Ni$_{2}$InGa$_{2}$ (P-3m1) | DFT-r2SCAN | average volume per atom 15.1 Å³/atom
GdAuSi (P6$_{3}$/mmc) | DFT-r2SCAN | compression modulus 104 GPa
LuInN$_{2}$ (R-3m), gap: HSE06, wavelength: 589, thickness: 500 | DFT-r2SCAN | computed Kane energy parameter of the lowest vertical band-to-band transition 3.95 eV
CsB$_{3}$O$_{5}$ (Fdd2) | DFT-HSE06 | computed E$_{g}$^dir 6.54 eV; vs experiment: CsB3O5 (P212121): optical gap 7.42 eV (absorption edge)
ZnMoN$_{2}$ (P6$_{3}$/mmc) | DFT-r2SCAN | formation energy -0.41 eV atom⁻¹
WCo2ZnAl4 (I4/mmm) | DFT-r2SCAN | formation energy -0.31 eV atom⁻¹
Ag2MnTeO6 (R-3) | DFT-PBE | density 7.10 g/cm^3 | energy relative to competing phases 204 meV/atom | cohesive energy 3.72 eV atom⁻¹
KCuCoS$_{2}$ (I-4m2) | DFT-r2SCAN | largest site-resolved magnetic moment 2.16 μ_B | magnetisation μ$_{0M}$ 0.00 T | energetic preference for ferromagnetism over the lowest-lying alternative ordering -197 meV per magnetic atom
LiCoCu$_{2}$ (P-6m2) | DFT-r2SCAN | formation energy 0.10 eV atom⁻¹
ScNi$_{5}$ (P6/mmm) | DFT-r2SCAN | shear elastic modulus 85.6 GPa | modulus of elasticity 221 GPa
FeCr$_{3}$S$_{6}$ (R-3) | DFT-r2SCAN | formation energy -0.88 eV atom⁻¹
LuAsO$_{3}$ (R-3) | r²SCAN+rVV10 | computed E$_{g}$ 3.48 eV
Ni$_{9}$H (P-3m1), double counting: fixed, kelvin: 600 | PBEsol+DMFT at 600 K with a fixed double counting, paramagnetic | computed paramagnetic-phase band gap from dynamical mean-field theory 0.0 eV | effective mass enhancement from dynamical mean-field theory 2.0 | Sommerfeld constant per formula unit calculated within DMFT 157.9 mJ/(mol K²) | maximum persistent local magnetic moment along one axis in the paramagnetic state (DMFT) 0.3 μ_B | largest instantaneous local magnetic moment along one axis from DMFT 1.04 μ_B
B$_{3}$C$_{2}$N$_{3}$ (Imm2) | r²SCANh | computed E$_{g}$ 2.38 eV
Rb2LaSbSe4 (Cm) | r²SCAN+rVV10 | computed E$_{g}$ 0.73 eV
TaCo2Os (P4/mmm) | DFT-r2SCAN | formation energy -0.13 eV atom⁻¹
Th2Ru3Ir3B4 (P6/mmm), (10-11) surface | DFT-r2SCAN | γ$_{surf}$ 2.09 J/m^2
Co$_{2}$F$_{7}$ (P-1) | r²SCAN+U | computed E$_{g}$ 1.12 eV
Ac$_{6}$CoPd$_{2}$ (P-62m) | DFT-PBEsol | net magnetization 0.00 μ_B/atom
TiRu2Be (Fm-3m) | DFT-r2SCAN | formation energy -0.43 eV atom⁻¹
CoPO$_{4}$ (P3$_{1}$21) | r²SCAN+U | density 3.15 g/cm^3 | energy relative to competing phases 63 meV/atom
Na$_{4}$Sr$_{2}$O(PO$_{4}$)$_{2}$ (I4/m) | DFT-r2SCAN | net magnetization 0.00 μ_B/atom
Fe3CoAs2 (P-4m2) | DFT-r2SCAN | density 7.54 g/cm^3 | energy relative to competing phases 108 meV/atom | cohesive energy 4.13 eV atom⁻¹ | electronic density of states at the Fermi level N(E$_{F}$) 0.34 per eV per atom
YHS (P63/mmc) | DFT-PBE | formation energy -1.55 eV atom⁻¹
Lu$_{10}$O$_{11}$(SeO$_{3}$)$_{4}$ (Aea2) | DFT-PBEsol | average volume per atom 13.7 Å³/atom
ScNiGa$_{2}$ (Cmcm) | DFT-r2SCAN | compression modulus 119 GPa
Cs2KEuF6 (Fm-3m) | DFT-HSE06 | computed E$_{g}$^dir 5.32 eV
LiMg$_{2}$Si (Fm-3m) | DFT-PBE | formation energy -0.04 eV atom⁻¹
K$_{2}$P$_{2}$S$_{6}$ (Immm) | r²SCAN+rVV10 | density 2.19 g/cm^3 | cohesive energy 3.54 eV atom⁻¹
ScCoSi (P-62m) | DFT-r2SCAN | compression modulus 148 GPa
MnSbS$_{2}$Cl (Pnma) | r²SCAN+rVV10 | maximum spin polarization of the current over all directions 0.0 % | maximum altermagnetic spin splitting 0.00 eV | average altermagnetic spin splitting 0.000 eV | energy gain of the most stable altermagnetic configuration over the lowest non-altermagnetic one -19.8 meV per magnetic atom
Sr3Au8Sn3 (Immm) | DFT-r2SCAN | net magnetization 0.00 μ_B/atom